DFT results

MACE-MPA-0 (machine-learned potential) predicts that Al4PAs3 (Cm, No. 8) has a G_VRH of 37.10 GPa and a VRH-averaged elastic modulus E of 97.54 GPa.